Calculations on an Y-for-Al substitution paired with a B-for-Al substitution (Y_Al–B_Al) in AlN (charge +1, spin 1/2, about Cs symmetry, nucleus: N with 1 B at 1.46 Å, 2 Al at 1.91 to 1.92 Å and 1 Y at 2.22 Å, 3.31 Å from the atom with the most spin) with HSE06 yield an integrated p spin density inside the atomic PAW sphere of 0.014 electrons.

With r2SCAN, we obtain for Be-doped AlAs (F-43m, 6.25% of Al sites substituted, 1.4×10²¹ cm⁻³) (without spin-orbit coupling, periodic arrangement of neutral dopant atoms, undoped bulk r2SCAN cell dimensions) (remark: the same calculation in HSE06 missed its lab check) an optical hole mass with E_F shifted rigidly in the undoped host bands to give the same hole count of 0.578 m_e and a rigid-band unscreened plasma energy of the pristine host at equal hole density of 1.80 eV.

With rev-vdW-DF2, we obtain for the reaction RhCl(CO)₂* + O* → RhCl(CO)* + CO₂* on Rh(111) precovered with 9.9 O per nm² (1.01 nm² of surface per periodic cell) (remark: this method missed its lab check on clean surfaces' barriers; the layer rearranges into a higher form than its reference, and a lower one may exist; the search may have missed a lower arrangement of the layer; the barrier may be too low, as DFT didn't follow the whole path; DFT didn't follow the whole path) an activation barrier from reactants adsorbed at infinite separation of 1.32 eV.

Calculations on In on Ru's site in Ru2Al3 (space group I4/mmm) with PBEsol on r²SCAN geometries (remark: not checked against measurements) yield a dissolution energy of In with elemental bulk In and Ru as reference states of 2.34 eV.